First-principles data

* WMo3SSe7 (P3m1), external pressure of 3 GPa: HSE06+D3(BJ) calculated band gap 0.8 eV
* Ag2GaBSSe3 (P1), -1% equibiaxial strain in (001): DFT (PBEsol) calculated band gap 1.1 eV
* VIr5 (Cmmm): WC calculated band gap 0.0 eV
* Na2LaBiS4 (P2/m), +1.5% [100] uniaxial strain: r2SCAN+D4 calculated band gap 2.2 eV
* chalcopyrite CuGaTe2 (I-42d), -1.5% uniaxial strain along [110]: DFT (PBEsol) calculated band gap 0.3 eV; vs experiment: unstrained CuGaTe2 (chalcopyrite, I-42d): band gap 1.23 eV
* Zr3NiN (Cmcm): hybrid DFT (HSE06) calculated band gap 0.0 eV
* Sn5CdS6 (C2/m): GW (G0W0 from r2SCAN) calculated band gap 0.4 eV
* TiNi5P (P4/mmm): DFT (PBEsol) calculated band gap 0.0 eV